| compound | space group | case | theory | remark | result |
|---|---|---|---|---|---|
| β-Si3N4 | - | substitutional iron on the silicon site (FeSi), net spin 4 μB at charge 0 and 5 μB at charge -1 | DD-r2SCAN | the spin is unsure; may be a broken-symmetry spin state; such values missed their lab check | luminescence band width at 0 K for capture of an electron by the defect with charge 0 0.63 eV |
| amorphous InGaZnO4 (cooled at 270 K/ps) | - | O atom (bonded to 1 In, 1 Ga and 1 Zn; 3.73 Å from the defect) at an O vacancy holding two H (charge 0; as two H on metals; the missing O was bonded to 2 Ga and 1 Zn; nearest metals Zn at 1.8 Å, Ga at 2.0 Å, Ga at 2.2 Å, In at 3.6 Å and Zn at 3.7 Å) | DFT-r2SCAN | such values missed their lab check; a learned potential made the glass; includes a lasting rearrangement of the glass | C_Q(¹⁷O) 5.03 MHz; EFG asymmetry parameter η 0.65 |
| p(2×2)-O/Ir(111) (0.25 ML, fcc hollow) | - | C atom (in C5MoO5; bonded to O and Mo; C-O 1.13 Å, C-Mo 2.08 Å) of reacted Mo(CO)6 (split into C5MoO5 (on Ir and O) and CO (on Ir)), coverage 0.98 per nm² | PBEsol ΔSCF on r2SCAN+rVV10 geometries | its lab check passed, but had no case like this; other products may be lower | C 1s core-level binding energy relative to EF (calibrated against one experimental peak) 285.93 eV |
| AlH(CH3)2F adsorbed on Al-terminated RuAl(100) precovered with 13.0 F per nm² | - | 1.07 nm² cell | rev-vdW-DF2 | this method missed its lab check on clean surfaces; the surface itself rearranges; the layer rearranges into a higher form than its reference, and a lower one may exist; it binds differently on the clean surface | coverage-induced change in adsorption energy from the clean surface (positive if weaker) 2.08 eV |
| SiHCl adsorbed on Sc/Si-terminated ScSi(010) (axes c < a < b) | - | - | optB88-vdW//rev-vdW-DF2 | the same calculation in rev-vdW-DF2 missed its lab check; some starts fell apart, so it may be short-lived | ΔEf (vs. SiH4(g), HCl(g), H2(g)) -1.66 eV |
| α-phase Al2O3(0001) surface after hydroxylation, with an areal density of bridging OH of 15.3 nm⁻² | - | reaction O-H* + ZrCp(NMe2)3 → O-Zr(C5H5)(NMe2)2* + HNMe2 (first ligand exchange), 1.37 nm² cell | r2SCAN+rVV10 | - | net charge of the reacting O atom from Bader analysis of the transition state -1.47 e; net charge of the reacting H atom from Bader analysis of the transition state 0.54 e; net charge of the reacting Zr atom from Bader analysis of the transition state 2.36 e; net charge of the reacting N atom from Bader analysis of the transition state -1.23 e |
| AlHF + F⁻ channel of DEA to gaseous AlHF2 | - | - | PBE0-D3(BJ)//ωB97X-D3(BJ) | not checked against measurements | Eth (thermochemical, 0 K) 3.28 eV |
| hydrogenated amorphous silicon carbon nitride (SiCN:H) with 39 at.% H (model composition Si36N22C28H54) | - | reaction Si-CH3 + HF → Si-F + CH4 of one molecule with one Si-CH3 bond, at one 1.87 Å bond picked as typical, with the attacked Si bonded to 2 N and 2 C, and the leaving C to 3 H and 1 Si at angles of 107°, 111° and 115° to the bond | r2SCAN+rVV10 | the glass is a bond-switching model | ZPE correction to the energy of the unreacted molecule next to the bond (relative to the free gas and bare glass) 0.07 eV; ZPE of the transition state minus that of the free gas and the empty glass -0.04 eV; vibrational zero-point term in the reaction energy (starting from the free molecule and the gas-free glass, ending with the by-product as free gas) 0.03 eV |
| the reaction Ta(CO)* → Ta* + CO* on Si-terminated TaSi2(10-12) | - | - | harmonic transition-state theory on optB88-vdW//rev-vdW-DF2 | the same calculation in rev-vdW-DF2 missed its lab check on barriers; the surface itself rearranges | log₁₀ of the forward rate constant kf (s⁻¹) at 200 °C 0.0; log₁₀ of the forward rate constant kf (s⁻¹) at 300 °C 2.4; log₁₀ of the forward rate constant kf (s⁻¹) at 400 °C 4.1 |
| gas-phase dissociation AlMe2(NH2)⁺ → AlMe(NH2) + CH3⁺ | - | - | ωB97M-V//ωB97X-D3(BJ) | not checked against measurements | dissociation energy at 0 K 4.47 eV |
| RuO(C6H6)* → Ru(C6H6)* + O* on Ru(10-11) | - | - | harmonic transition-state theory on r2SCAN+rVV10//rev-vdW-DF2 | the same calculation in rev-vdW-DF2 missed its lab check on barriers; close to its periodic image, so may depend on the cell's size | log₁₀ of the forward rate constant kf (s⁻¹) at 200 °C 8.7; log₁₀ of the forward rate constant kf (s⁻¹) at 300 °C 9.5; log₁₀ of the forward rate constant kf (s⁻¹) at 400 °C 10.0; log10 of the reverse rate coefficient in s⁻¹ per surface site at 300 °C, for unit coverages of the reacting species 6.9 |
| amorphous InGaZnO_x (In/Ga/Zn molar ratio 5/1/3) | - | O atom (bonded to 2 In and 2 Zn; 3.56 Å from the defect) at an O vacancy (charge +2; the missing O was bonded to 3 In and 1 Zn; nearest metals In at 2.3 Å, In at 2.7 Å, Zn at 2.7 Å, In at 2.8 Å and In at 3.4 Å) | HSE06 on r2SCAN geometries | such values missed their lab check; a learned potential made the glass; includes a lasting rearrangement of the glass | C_Q(¹⁷O) -2.41 MHz |
| N on O's site in amorphous In-Ga oxide (In:Ga = 1:1) | - | at an O site originally bonded to Ga at 1.84 Å, Ga at 1.84 Å, In at 2.18 Å, Fermi level at the conduction band minimum, against ½N2 and ½O2 | DD-PBE0 | a learned potential made the glass; not checked against measurements, and a related check on crystals missed; a single hole may be bound too weakly; one site in one model | charged-state formation energy (q = 0) 4.54 eV |
| AlTi2N | P63/mmc | cobalt diffusion via vacancies, on Al's site, paired with a vacancy of Al | optB86b-vdW on r2SCAN geometries | not checked against measurements | solute–vacancy binding enthalpy at 0 K (positive when the pair is bound) -0.05 eV |
| GaPdY | Pnma | r2SCAN structure, axes b < a < c | DFT-HSE06 | - | average carrier speed at the Fermi level 5.33 ×10⁵ m/s |
| Cu | Fm-3m | Al migration by the vacancy mechanism, on Cu's site, paired with a vacancy of Cu | DFT-r2SCAN | - | net atomic charge of Al from Bader analysis, lowest-energy state 1.70 e; magnetic moment of Al in the lowest-energy state 0.0 Bohr magnetons; ΔV_rel (ground state) -1.2 Å3; closest Al-Cu contact in the lowest-energy structure 2.51 Å |
| oxygen vacancy near the a-HfO2/a-InGaZnO4 interface | - | 0.1 Å into the amorphous InGaZnO4 from interface 2, total charge 0, reaction: the O vacancy + H2 → 2 H on its cations | r2SCAN+rVV10 + transition-state theory with a kT/h prefactor | one path at one site in one model; not checked against measurements | log10 k_−1 (k_−1 in s⁻¹, reverse step, ZPE-corrected) at 125 °C 8.4; log10 k_−1 (k_−1 in s⁻¹, reverse step, ZPE-corrected) at 400 °C 10.5 |
| Mn at the coincidence interface of Mo(110) with β-Si3N4(0001) | - | one solute atom per 1.05 nm², matched at 15:2 surface cells, rotated by 19.5°, Si3N4 strained by 3.6% and 1.5% | DFT-PBEsol | the same calculation in r2SCAN missed its lab check; an idealized interface, with no sites tried inside the Si3N4; the fracture surfaces are metastable; includes a transfer of charge that parted faces wouldn't have | Rice-Wang ΔW_sep per solute, solute retained on the cleaved Si3N4 surface (< 0 embrittling) -0.35 eV |
| a-GaZnO (Ga:Zn = 1:2) | - | Ga atom (with a share of the trapped electrons; neighbours O at 1.92, 1.92 and 1.97 Å; nearest metal Zn at 2.57 Å; 1.65 Å from the defect) at an O vacancy (charge 0; the missing O was bonded to 1 Ga and 3 Zn; nearest metals Zn at 1.5 Å, Ga at 1.7 Å, Zn at 2.0 Å, Zn at 3.1 Å and Zn at 3.2 Å) | HSE06 on r2SCAN geometries | such values missed their lab check; a learned potential made the glass | ⁷¹Ga C_Q -23.6 MHz; EFG asymmetry parameter η 0.25 |
| β-Ga2O3 (010), clean surface | - | reaction Ga(CH3COO)2* + CH3COOH(g) → Ga(CH3COO)3* + H* (on O) at a top Ga atom (originally bonded to 3 O), 1.37 nm² cell | ωB97M-V//r2SCAN+rVV10 | not checked against measurements; a state may be metastable; the surface is metastable, as it has a lower form | ΔE of ligand uptake -1.94 eV |
| diamond cubic Si | Fd-3m | Pt on Si's site next to interstitial H, net spin 1 μB at charge 0 and 0 μB at charge -1 | DFT-HSE06 | the spin is unsure | (−/0) defect level above the top of the valence band 0.68 eV; (−/0) defect level below the bottom of the conduction band 0.46 eV |
| clean W(110) compared with amorphous HfO2 with an OH density of 6.7 nm⁻² | - | initial uptake of tetrakis(dimethylamido)hafnium after the inhibitor chlorotrimethylsilane (100 Pa; a full layer wherever it stays), precursor at 10 Pa | transition-state theory on r2SCAN+rVV10 (no better than guessing on published processes) | this method missed its lab check on sticking probabilities; first steps on ideal surfaces, not a film's selectivity; one patch of a glass that a learned potential made; the limits are for a further step that takes 1 s or no time; this approach missed its lab check on selectivity; uptake on HfO2 is rough; uptake on W(110) may be too high | minimum log10 ratio of the uptake rate on W(110) to that on HfO2 at 150 °C -4.1; minimum log10 ratio of the uptake rate on W(110) to that on HfO2 at 250 °C -3.2; maximum log10 ratio of uptake rates, W(110) over HfO2, at 150 °C (upper bound) 8.8; maximum log10 ratio of uptake rates, W(110) over HfO2, at 250 °C (upper bound) 7.8 |
| aqueous equilibrium [Ce(H2O)9]⁴⁺ + H3SiO4⁻ ⇌ [Ce(H3SiO4)(H2O)7]³⁺ + 2 H2O | - | ligand, in any protonation state: silicate | LC-ωPBE-D3(BJ)/SMD//B3LYP-D4 with no outer waters | the same calculation in ωB97M-V/SMD missed its lab check; the method's mean absolute error on like measurements is 8.8 log units | log10 of the complex formation constant at 25 °C 27.3 |
| regular C-C bond near the SiO2/4H-SiC interface (polar faces, model 4) | - | 1.1 Å into the 4H-SiC from interface 1, the Si face, (0001), of 4H-SiC against SiO2, at a site bonded to 1 C + 3 Si | TASK | one site in one model; shallow levels aren't counted | energetically favored charge state across the whole 4H-SiC bandgap 0.00 e |